First-principles data

diffusion of the Si self-interstitial along the coincidence interface of B20 CoSi(001) with Ti(0001), matched at 6:15 surface cells, rotated by 0°, Ti strained by 3.4% and -0.5%
functional: PBEsol
remark: the same calculation in r2SCAN missed its lab check; an idealized interface; metastable, as the host can rebuild around the defect; not relaxed in its magnetic state; the defect's lowest form includes an antisite, and might come apart; the interface was relaxed in a higher electronic state
segregation energy from the same defect in bulk CoSi (negative if bound): -5.95 eV